- 211 MAX phase AlV₂C, oxygen replacing carbon, 1 out of 8: LDA (remark: doubtful: it includes the strain energy of another functional's geometry) substitution energy E_sub -2.72 eV
- HfLi₂Na₂O₄ (C2/m), neutral missing sodium atom, 27-atom simulation cell, with respect to the elemental phases: HSE06 (remark: doubtful: it includes the strain energy of another functional's geometry) formation energy 4.20 eV